Simulation summary

Within r²SCAN+U, CaCrO4 [I41/amd] is found to have a net magnetic moment μ of 0.0 μ_B/atom.

CaB2C14 [Cmm2] was studied in r²SCAN, quasi-harmonic to first order, where its direction-averaged linear expansion coefficient α_L(300 K) computed with the r2SCAN functional equals 0.0 10⁻⁶/K, its r²SCAN mean coefficient of linear thermal expansion (CLTE) between 300 and 1000 K equals 2.1 10⁻⁶/K, its r2SCAN Grüneisen parameter γ at 300 K equals 0.00 and its r2SCAN thermal pressure coefficient at 300 K equals 0.00 MPa/K.

Within Meep, on r²SCAN, As2Nb [C2/m] is found to have an extinction ratio of the wire-grid polariser at a wavelength of 365 nm of 52.8 dB and a wire-grid polarizer transmittance at 365 nm of 59 %.

Be2GeO4 [R-3] (temperature: 300, mass of: Be, mass: 24.3) was studied in Boltzmann equation in PET-MAD, on a structure that the potential relaxed and DFT didn't, with Be's mass set to 24.3, where its proportion of lattice thermal conductivity due to intermode tunnelling at 300 K (Boltzmann transport, ML interatomic potential, modified mass for one element) equals 2.61 %, its proportion of heat-carrying phonon scattering due to 4-phonon interactions at 300 K (Peierls-Boltzmann equation, machine-learning force field, one element assigned a different mass) equals 2.7 %, its phonon mean free path at 50% cumulative lattice thermal conductivity at 300 K (BTE, machine-learning potential, one element's mass changed) equals 169.3 nm, its phonon BTE thermal conductivity in the a direction at 300 K from an ML potential with a modified mass for one atomic species equals 23.41 W/mK, its κ_L along b at 300 K (BTE, MLIP, one element's mass modified) equals 23.41 W/mK and its MLIP-based κ_ph parallel to c at 300 K from the Peierls–Boltzmann equation, with one element assigned a different atomic mass equals 35.35 W/mK.

O8V2Zn3 [Cmce] was studied in r2SCAN meta-GGA, where its G equals 52 GPa and its Young's modulus equals 138 GPa.

Within r²SCAN+rVV10, BH4P (11-20) [P31] is found to have a surface energy σ of 0.1 J m⁻².

The (100) surface of TiTa2O6 [P42/mnm] was studied in r2SCAN meta-GGA, where its surface energy σ equals 1.1 J m⁻².

Within r2SCAN meta-GGA, Ag3MgSc4 [Pmmm] is found to have a r2SCAN plasma frequency of 3.79 eV, a r2SCAN square-wire resistivity ρ (w = 8 nm, T = 300 K) of 39.5 μΩ cm, a phonon-limited resistivity at 77 K from the Ziman formula (r2SCAN) of 7.41 μΩ cm, an electron transport lifetime τ_tr at 300 K (Drude model, r2SCAN) of 8.8 fs, a temperature coefficient of the phonon-limited resistivity at 300 K of 0.352 % per K and a resistivity ratio of the least conductive to the most conductive direction at the r2SCAN level of 1.42.